compound  symmetry  functional  result
orthorhombic Pt1 Rh4 V1  Cmmm  DFT (r2SCAN)  unscreened Drude plasma energy 5.42 eV; unscreened plasma energy (minimum over polarisation directions) 4.44 eV; lowest plasmon excitation energy 9.25 eV; LSPR quality factor −ε′/ε″ (λ = 633 nm) 0.59; opaque-surface solar absorptance α_sol 23 %; daylight transmittance of a 10 nm film 8 %
hexagonal Ge4 Ir6 Y1  P6̄m2  DFT (r2SCAN)  unscreened Drude plasma energy 2.64 eV; unscreened plasma energy (minimum over polarisation directions) 2.38 eV; lowest plasmon excitation energy 21.61 eV; opaque-surface solar absorptance α_sol 49 %; daylight transmittance of a 10 nm film 24 %; width of the energy range where the principal components of Re ε differ in sign 0.00 eV
monoclinic Al2 Au1 Ba2  C2/c  DFT (r2SCAN)  unscreened Drude plasma energy 2.26 eV; unscreened plasma energy (minimum over polarisation directions) 1.67 eV; lowest plasmon excitation energy 9.31 eV; LSPR quality factor −ε′/ε″ (λ = 633 nm) 0.01; opaque-surface solar absorptance α_sol 49 %; daylight transmittance of a 10 nm film 30 %
cubic Au1 Cu4 Dy1  F4̄3m  DFT (r2SCAN)  unscreened Drude plasma energy 3.54 eV; lowest plasmon excitation energy 10.24 eV; opaque-surface solar absorptance α_sol 38 %; daylight transmittance of a 10 nm film 24 %; average interband ε₂ between 800 and 2500 nm 38